r2SCAN+rVV10 predicts that t-phase Hf0.5Zr0.5O2 (P42/nmc) with 6.25% Ni (cation-site basis) and 3.12% compensating O vacancies (O-site basis) (σ = 0, single SQS configuration, Hf15Zr15Ni2O62) (remark: not checked against measurements) has a pseudocubic short-axis length of 5.057 Å, an intermediate pseudocubic lattice constant of 5.067 Å and a long-axis lattice parameter of the pseudocubic cell of 5.150 Å.
GGA-PBEsol predicts that Si/Ce co-doped tetragonal ZrO2 (P42/nmc) with 6.25% Si and 6.25% Ce on the cation sites (σ = 0, single SQS configuration, Zr28Si2Ce2O64) (remark: not checked against measurements; the cell is held, and may deform if free) has an ε∞ (mean) of 5.65.
harmonic transition-state theory on optB88-vdW//rev-vdW-DF2 gives the reaction ScCl* + H* → Sc* + HCl* on Sc/Si-terminated ScSi(010) (axes c < a < b) (remark: the same calculation in rev-vdW-DF2 missed its lab check on barriers; the program warned about an electronic state; freeing the products takes more than this barrier; probably too high; only an estimate, as no saddle converged; a reactant or product has no intact minimum) a log10 k_fwd (s⁻¹ per site, unit coverages) at 200 °C of -18.3, a log10 k_fwd (s⁻¹ per site, unit coverages) at 300 °C of -12.5 and a log10 k_fwd (s⁻¹ per site, unit coverages) at 400 °C of -8.4.
r2SCAN+rVV10 gives wurtzite-type Al0.75Sc0.25N with gallium substituted on 16.7% of the cation sites ((0001) epitaxial film, +1% biaxial strain, alloy modeled by one Al28Sc12Ga8N48 SQS) (remark: the same calculation in HSE06 missed its lab check) a calculated band gap (counting any defect levels) of 3.73 eV.
r2SCAN+rVV10 gives H2O adsorbed on OH-terminated Si(111), with one OH on each top Si atom (molecular adsorbate, areal density 0.87 nm⁻²) (remark: not checked against measurements; an idealized termination) an adsorption energy, defined as E(adsorbate/surface) − E(surface) − E(free adsorbate) of -0.83 eV.
r2SCAN with a full core hole gives an O atom (neighbours Zn at 1.88 Å (which has 3 O), Zn at 2.06 Å (4 O), Zn at 2.06 Å (4 O), In at 2.19 Å (6 O)) in a-InZnO (In:Zn = 1:3) (melt-quench model no. 4, without defects, 1 eV smearing, energy calibration from the experimental ZnO peak position) (remark: not checked against measurements; a learned potential made the glass) an absolute height of the 1st of 3 peaks in the oxygen K-edge absorption spectrum of 0.88 Mb, an oxygen K-edge photoabsorption cross section at peak 2 of 3 of 1.04 Mb and an oxygen K-edge X-ray absorption cross section at peak 3 of 3 of 0.38 Mb.
PBEsol ΔSCF on r2SCAN+rVV10 geometries gives an N atom (bonded to 2 C and Si, and to Ru of the surface) of intact adsorbed SiMe3(NMe2) on bare RuAl(110) (coverage 1.00 per nm²) (remark: not checked against measurements) a shift in nitrogen 1s binding energy, after adding the work function of the surface without adsorbate, from that of N bonded to 2 C and one Si in N,N-dimethyltrimethylsilylamine vapour of 0.36 eV.
transition-state theory on r2SCAN+rVV10 gives the reaction MoCl5 → MoCl4* + Cl* at a full inhibitor layer of isopropanol (bound by iPrOH + OH* → C3H7O* + H2O; 3.6 per nm²), less one molecule per cell, on a-Al2O3 slab with 7.2 surface OH per nm² (in-plane cell area 1.11 nm², pressure of the gas 10 Pa) (remark: not checked against measurements; a product has no bond to the surface, and might desorb; a surface atom is drawn up, over an unknown barrier; from a constrained structure, not a true saddle; one patch of a glass that a learned potential made; other bonds change too; the product can fall back, so it assumes a further step that takes 1 s; the slab has a lower form; with estimated vibrations) a log10 of net reaction events per site per second at 250 °C, disregarding competing reactions of 3.0, a log10 of net reaction events per site per second at 400 °C, disregarding competing reactions of -0.8 and a log10 of net reaction events per site per second at 550 °C, disregarding competing reactions of -3.1.
r2SCAN-D4//ωB97X-D3(BJ) predicts that the gas-phase dissociative ionization e⁻ + Ni(C2Me2)(CO)2 → Ni(C2Me2)(CO) + CO⁺ + 2 e⁻ (C2Me2: 2-butyne) (remark: not checked against measurements) has a reaction threshold energy from thermochemistry at 0 K of 15.79 eV.
DD-PBE0 on r2SCAN geometries gives an additional lithium atom in the amorphous SiO2 matrix (net charge +1, Fermi energy at midgap, cell average over ground-state sites) (remark: not checked against measurements; a learned potential made the glass) an insertion energy relative to an isolated Li atom of -3.93 eV.
HSE gives As incorporated on the F sublattice in rhombohedral AlF3 an As–F nearest-neighbour bond length for charge +1 of 2.32 Å, a displacement of As from the lattice site in charge state +1 of 1.22 Å, an As–Al nearest-neighbour bond length for charge 0 of 2.37 Å, a displacement of As from the lattice site in charge state 0 of 1.03 Å, an As–Al nearest-neighbour bond length for charge -1 of 2.29 Å and a displacement of As from the lattice site in charge state -1 of 0.96 Å.
transition-state theory on rev-vdW-DF2//r2SCAN+rVV10 predicts that the reaction Mo(cht)(CO)3 → Mo(cht)(CO)2* + CO* (Mo(cht)(CO)3 = tricarbonyl(cycloheptatriene)molybdenum) on Mo (110), bare (in-plane cell area 1.12 nm², pressure of the gas 10 Pa) (remark: this method missed its lab check on sticking probabilities; a higher saddle may lie on the way) has a log10 of the reverse rate constant in s⁻¹ at 250 °C of 6.5.